First-principles data

## clean Mo(110) surface, dicarbonyl(methylcyclopentadienyl)(nitrosyl)molybdenum adsorbed on a full inhibitor layer of aniline (bound by aniline → C6H6N* + ½ H2; 2.6 per nm²), 1.54 nm² surface unit cell
transition-state theory on r2SCAN+rVV10 results
remark: not checked against measurements; with estimated vibrations
Arrhenius parameter E_a of molecular desorption at 250 °C: 0.64 eV
log10 of the desorption prefactor of the molecularly adsorbed species in s⁻¹ at 250 °C: 17.9
log10 k_des (k_des in s⁻¹) for desorption of the intact molecule at 150 °C: 10.3
log10 k_des (k_des in s⁻¹) for desorption of the intact molecule at 250 °C: 11.8
log10 k_des (k_des in s⁻¹) for desorption of the intact molecule at 350 °C: 12.7

## a-HfO2 with a surface OH coverage of 6.7 per nm², reaction Hf(NMe2)4 → HfC8H24N4(H)* (in which the surface's O-H bond parts, with what it took from the surface in brackets; Hf(NMe2)4 = tetrakis(dimethylamido)hafnium) at a full inhibitor layer of benzotriazole (bound by benzotriazole + OH* → C6H4N3* + H2O; 4.2 per nm²), cell footprint 1.19 nm², gas pressure set to 10 Pa
transition-state theory on r2SCAN+rVV10 results
remark: not checked against measurements; a product has no bond to the surface, and might desorb; includes a rearrangement of the surface; one patch of a glass that a learned potential made; other bonds change too; the inhibitors move aside, over an unknown barrier; with estimated vibrations
common logarithm of the rate coefficient for the reverse process (per second) at 250 °C: -7.3